Calculated properties

MgPtPdSi in F-43m by DFT-r2SCAN -> density of states within about 0.2 eV of the Fermi level 0.368 states/eV per atom, mean Fermi velocity 8.701 10⁵ m/s, Drude plasma energy (mean over directions) 7.365 eV, resistivity times mean free path, ρλ (mean over directions) 8.280 10⁻¹⁶ Ω m²
MnCoRuSn in Pmmm, #47 by DFT-HSE06 (remark: doubtful; without LO-TO splitting) -> highest zone-center phonon frequency 248 cm-1
PtNi7 in Fm-3m, #225 by DFT-HSE06 -> net magnetic moment 0.89 μB/atom
Rb2CaMgF6 in Fm-3m by PBEsol0 -> computed band gap 9.80 eV
SrLaAg2As2 in P-3m1, #164 by DFT (LDA) -> density of states within about 0.2 eV of the Fermi level 0.395 states/eV per atom
AgBa2ReO6 in Fm-3m, #225 by DFT-PBEsol (remark: doubtful: two programs disagree under PBEsol) -> mean electron effective mass 4.54 m_e
In2Te3 in P21/m, #11 by DFT-r2SCAN -> mean distance from the In site to its 6 nearest neighbours 3.109 Å
AgPS in Pnma, #62, (001) plane strained biaxially by -1.2% by DFT-r2SCAN -> computed smallest direct gap 0.555 eV
InNbO4 in P2/c by HSE06+BSE -> binding energy of the lowest direct exciton 0.545 eV, energy of the lowest bright exciton 4.457 eV, refractive index at 589 nm with excitons 2.326
ordered Zn2Ta0.5Nb0.5N3 in Cm, #8 by rev-vdW-DF2 -> volume 12.8 Å³/atom
ordered K0.5Na0.5MgBi in P4mm, #99 by DFT-HSE06 -> computed smallest direct gap 0.745 eV
KNaMgSiS4 in I222 by DFT-r2SCAN -> mean electron effective mass 0.31 m_e
TaZrMoS6 in P3m1, #156 by DFT-PBEsol -> density of states within about 0.2 eV of the Fermi level 0.393 states/eV per atom
FeRu3Al8 in Immm, #71 by DFT-PBEsol (remark: doubtful: it relaxed to a cell whose proportions differ from the given one's by over 8%) -> volume 13.4 Å³/atom
KZrTe2 in R3m, #160 by DFT-HSE06 -> volume 31.2 Å³/atom
CoPtF6 in R-3 by DFT-r2SCAN -> net magnetic moment 0.38 μB/atom
NiRu2 in P-3m1, #164 by SG4 -> bulk modulus 289 GPa
Cd6S2TeSe3 in Cm by PET-MAD-S 1.6 (machine-learned potential) -> shear modulus (Hill average) 15.04 GPa, Young's modulus (Hill average) 40.93 GPa, highest zone-centre vibration of the computed cell 266.2 cm⁻¹, energy of mixing from Cd3STe2 and Cd3SSe2 in the P3m1 structure 5.243 meV/atom, Poisson's ratio (Hill average) 0.361, longitudinal speed of sound in a polycrystal 3.597 km/s
ordered Zn0.25Cd0.75S in P63mc, #186 by DFT-PBEsol -> highest zone-centre vibration of the computed cell 312.8 cm⁻¹, energy of mixing from CdS and ZnS in the P63mc structure 6.414 meV/atom
BaInO6I in P312, #149 by DFT-r2SCAN -> volume 16.2 Å³/atom
Rh2PdZn3 in P4/mmm, #123, 12 GPa by DFT-HSE06 (remark: without LO-TO splitting) -> highest zone-center phonon frequency 251 cm-1
Fr5CuO2S in P4/mmm by DFT-PBEsol -> mean electron effective mass 0.39 m_e
Sr2ZnSbBi in Pmmn by M06-SX -> computed smallest direct gap 0.335 eV
Y2CBr2 in R-3m, #166, under +3.6% shear between [11-20] and [0001] by rVV10 (remark: without LO-TO splitting) -> highest zone-center phonon frequency 488 cm-1
Co2SbAsTe2 in P21 by PET-MAD-S 1.6 (machine-learned potential) -> lowest optical phonon at the zone centre (negative if imaginary) 96.66 cm⁻¹
ordered K0.5Na0.5SrBr3 in R3, #146 by MACE-MPA-0+D3(BJ) (machine-learned potential) -> bulk modulus 19 GPa
MgAc2O4 in I4/mmm by DFT-PBEsol -> mean electron effective mass 0.48 m_e
MnCoNiMg in F-43m, #216 by DFT-PBEsol -> lowest optical phonon at the zone centre (negative if imaginary) 202.9 cm⁻¹
Ba4Ge3O10 in I4/mmm, #139 by PET-MAD-S 1.6+D3(BJ) (machine-learned potential) -> lowest optical phonon at the zone centre (negative if imaginary) 68.41 cm⁻¹
Al2B4N5Sb in R3 by N12 (remark: doubtful) -> hole mass (harmonic mean over directions) 1.518 m_e
Ba2H3Br in P-3m1, #164, under +4.5% shear between [11-20] and [1-100] by r2SCAN+D4 (remark: without LO-TO splitting) -> highest zone-center phonon frequency 929 cm-1
Hf2NbCN2 in Imm2, #44 by DFT-PBEsol -> density of states within about 0.2 eV of the Fermi level 0.316 states/eV per atom, shear modulus (Hill average) 180.2 GPa, Young's modulus (Hill average) 445.4 GPa, Drude plasma energy (mean over directions) 6.702 eV, resistivity times mean free path, ρλ (mean over directions) 8.877 10⁻¹⁶ Ω m², Poisson's ratio (Hill average) 0.236